Simulation summary

- hydroxylated (101) face of α-cristobalite SiO$_{2}$ with 4.9 OH nm⁻² present as single silanols, band of the Hf-Cl stretch of Cl bonded to Hf (mixed with the Hf-O stretch of OH bonded to Hf and Si; the lower in wavenumber of 2 such; one mode per cell) at the reacting site after the step O-HfCl3* + MeOH → O-HfCl2(OMe)* + HCl (earlier: HfCl4 binds at O-H and loses Cl as HCl), lateral cell size 1.6 nm²: DFT (PBEsol) (remark: not checked against measurements; the product may have lower forms; less sure, as it couples to atoms that were held; rough, from few k-points) IR intensity per cell summed over both in-plane directions 36 km/mol
- bare (0001)-oriented Ru, band of the rock of CH2 bonded to C and three Ru (2 modes per cell) at the reacting site after the step ZnEt* → Zn* + Et* (earlier: ZnEt2 dissociates at its bond to Et), lateral cell size 1.0 nm²: rev-vdW-DF2 (remark: not checked against measurements; the product may have lower forms) IR intensity per cell with the field normal to the surface 0.0 km/mol
- β-Si3N4(0001) with 6.0 NH2 and 6.0 NH per nm², band of the symmetric N-H stretch of weakly hydrogen-bonded NH2 bonded to Si (3 modes per cell) at the reacting site before the step N-H* + Ru(EtCp)(dmpd) → N-Ru(EtCp)* + Hdmpd (dmpd = 2,4-dimethylpentadienyl), 1.5 nm² cell: r2SCAN+rVV10 (remark: not checked against measurements) IR intensity per cell with the field normal to the surface 0.0 km/mol
- pristine m-HfO$_{2}$($\bar{1}$11) surface, band of the rock of CH3 bonded to N (mixed with the antisymmetric N-C stretch of CH3 bonded to N; the 3rd highest in wavenumber of 3 such; 5 modes per cell) at the reacting site after the step SiMe2(NMe2)2 → SiMe2(NMe2)* + NMe2*, lateral cell size 1.3 nm²: DFT (PBEsol) (remark: not checked against measurements; the product may have lower forms) IR intensity per cell with the field normal to the surface 2.5 km/mol
- bare (110)-oriented Mo, band of the C-H stretch of CH bonded to two C and three Mo (the lower in wavenumber of 2 such; one mode per cell) at the reacting site after the step Pt(MeCp)Me3 → Pt(MeCp)Me2* + Me*, lateral cell size 1.1 nm²: DFT (PBEsol) (remark: not checked against measurements; other bonds also changed, which the equation doesn't show; the product may have lower forms) IR intensity per cell with the field normal to the surface 0.0 km/mol
- Si0.5Ge0.5(100), with OH on each dimer's Si and H on its Ge, on alternate sides of the row, band of the Si-O stretch of OH bonded to Si (mixed with the bend of OH bonded to Si; motion of the slab's own bonds; the lower in wavenumber of 2 such; 2 modes per cell) at the reacting site before the step O-H* + Hf(NMe2)4 → O-Hf(NMe2)3* + HNMe2, 1.2 nm² cell: DFT (PBEsol) (remark: not checked against measurements; one random arrangement of the alloy; rough, from few k-points) IR intensity per cell summed over both in-plane directions 290 km/mol
- OH-terminated amorphous InGaZnO$_{4}$ (6.9 OH nm⁻²), band of the Hf-O stretch of OH bonded to Ga and Hf (one mode per cell) at the reacting site after the step O-HfCl3* + H2O → O-HfCl2(OH)* + HCl (earlier: HfCl4 binds at O-H and loses Cl as HCl), lateral cell size 1.2 nm²: r2SCAN+rVV10 (remark: not checked against measurements; one small patch, and a learned potential made the glass; other bonds also changed, which the equation doesn't show; the product may have lower forms) IR intensity per cell with the field normal to the surface 11 km/mol
- otherwise H-covered Si(111), band of the scissor of BH2 bonded to Si (one mode per cell) at the reacting site after the step BH3(g) → BH2* + H* (at two neighbouring top atoms (bare Si and bare Si)), 1.2 nm² cell: rev-vdW-DF2 (remark: not checked against measurements; the product may have lower forms) IR intensity per cell with the field normal to the surface 9.2 km/mol
- bare Cu(110), band of the antisymmetric Cu-N stretch of N bonded to two C and two Cu (mixed with the skeletal bend at N bonded to two C and two Cu; one mode per cell) at the reacting site after the step SiMe3(NMe2) → SiMe3* + NMe2*, 1.1 nm² cell: r2SCAN+rVV10 (remark: not checked against measurements; the product may have lower forms) IR intensity per cell with the field normal to the surface 0.0 km/mol
- dimerized Ge(100) slab (2×1 reconstruction, one terminal H per dimer atom), band of the rock of CH3 bonded to N (mixed with the rock of CH3 bonded to C; rock of CH2 bonded to C and N; the higher in wavenumber of 2 such; one mode per cell) at the reacting site after the step Ge-H* + Hf(NEtMe)4 → Ge-NEtMe* + HfH(NEtMe)3, lateral cell size 1.3 nm²: DFT (PBEsol) (remark: not checked against measurements; the product may have lower forms) IR intensity per cell with the field normal to the surface 0.6 km/mol
- bare (110)-oriented W, band of the rock of CH2 bonded to C and Ru (mixed with the rock of CH3 bonded to C; twist of CH2 bonded to C and Ru; the lower in wavenumber of 2 such; one mode per cell) at the reacting site after the step Ru(dmbd)(CO)3 → Ru(dmbd)(CO)2* + CO* (dmbd = 2,3-dimethylbutadiene), lateral cell size 1.1 nm²: r2SCAN+rVV10 (remark: not checked against measurements; the product may have lower forms) IR intensity per cell with the field normal to the surface 0.4 km/mol
- AlN(10$\bar{1}$0) with NH$_{2}$ and H coadsorbed one per site on all first-layer Al and N atoms respectively, band of the antisymmetric N-H stretch of weakly hydrogen-bonded NH2 bonded to Hf (one mode per cell) at the reacting site before the step N-H* + N-Hf(NH2)3* → (N)2Hf(NH2)2* + NH3 (earlier: HfCl4 binds at N-H and loses Cl as HCl, then NH3 replaces the grafted group's Cl with NH2, releasing HCl (three times)), lateral cell size 0.9 nm²: r2SCAN+rVV10 (remark: not checked against measurements) IR intensity per cell with the field normal to the surface 3.6 km/mol
- GaN(0001) with Ga on-top site coverages θ(OH) = 0.75 and θ(H$_{2}$O) = 0.25, band of the Ga-O stretch of OH2 bonded to Ga (mixed with the torsion of OH bonded to Ga; 4 modes per cell), lateral cell size 1.0 nm²: rev-vdW-DF2 (remark: not checked against measurements; the slab has an unscreened polarization field) IR intensity per cell with the field normal to the surface 14 km/mol
- hydroxylated α-Al$_{2}$O$_{3}$(1$\bar{1}$02) (4.1 terminal OH/nm², 4.1 bridging OH/nm²), band of the O-H stretch of hydrogen-bonded OH bonded to three Al (4 modes per cell) at the reacting site before the step O-H* + HfCl4 → O-HfCl3* + HCl, lateral cell size 1.2 nm²: DFT (PBEsol) (remark: not checked against measurements) IR intensity per cell with the field normal to the surface 720 km/mol
- 4H-SiC(0001), with one OH on each top Si atom, band of the antisymmetric Si-O stretch of O bonded to two Si (one mode per cell) at the reacting site after the step O-H* + SiMe3(NMe2) → O-SiMe3* + HNMe2, 1.0 nm² cell: DFT (PBEsol) (remark: not checked against measurements; an idealized termination; the product may have lower forms; rough, from few k-points) IR intensity per cell summed over both in-plane directions 13 km/mol
- bare (111)-oriented Rh, band of the C-C stretch of CH3 bonded to C (one mode per cell) at the reacting site before the step Et* + H* → C2H6 (earlier: C2H6 dissociates at a bond to H), lateral cell size 1.0 nm²: rev-vdW-DF2 (remark: not checked against measurements) IR intensity per cell with the field normal to the surface 0.5 km/mol
- otherwise clean Si0.25Ge0.75(001)-2×1, band of the bend of SiH bonded to two Ge and Si (mixed with the bend of SiH bonded to three Ge; the higher in wavenumber of 2 such; one mode per cell) at the reacting site before the step H* + H* → H2(g) (at neighbouring atoms of two dimers in one row (Si-H and Si-H)), lateral cell size 2.5 nm²: r2SCAN+rVV10 (remark: not checked against measurements) IR intensity per cell with the field normal to the surface 0.0 km/mol
- Ir(111), with a quarter layer of O in fcc hollows (2×2), band of the C-C stretch of CH bonded to two C and Ir (mixed with the bend of CH bonded to two C and Ir; the higher in wavenumber of 2 such; one mode per cell) at the reacting site after the step RuCp2 → Ru(C5H5)* + C5H5*, 1.0 nm² cell: r2SCAN+rVV10 (remark: not checked against measurements; the product may have lower forms) IR intensity per cell with the field normal to the surface 0.0 km/mol